First-principles data

With linear response in r²SCAN, we obtain for the nickel copper hydride Ni2Cu2H3 [Cmmm] (spin-orbit: if heavy) an electron-phonon coupling constant λ of 0.38.
With r²SCAN+U, we obtain for the iron aluminum oxide FeAl3O6 [R3] a bulk elastic modulus of 244 GPa.
With r2SCAN, we obtain for the copper germanide Cu3Ge [P6_3/mmc] a modulus of rigidity of 49.2 GPa and a Young's modulus E of 133 GPa.
With r²SCAN+rVV10, we obtain for TlSe-type TlInS2 (temperature: 300) a phonon thermal conductivity along the c axis at 300 K from r2SCAN Boltzmann transport calculations of 2.15 W m-1 K-1.